DFT results

CNTi$_{2}$ (I4$_{1}$/amd), added Au atom, ordered alloy, C-site substitution by the kick-out mechanism by DFT-r2SCAN => Bader charge of Au -0.87 e, magnetic moment of Au 0 μB, relaxation volume 27.1 Å³, shortest Au-C distance 2.31 Å, shortest Au-Ti distance 2.40 Å, shortest Au-N distance 2.99 Å
Au atom dissolved interstitially in amorphous Si$_{3}$N$_{4}$, net charge 0, mean of per-cell minimum-energy sites by DFT-r2SCAN (remark: a learned potential made the glass; the guest binds to a flaw of the glass in some cells) => Bader charge of Au -0.24 e, net spin moment 1 μB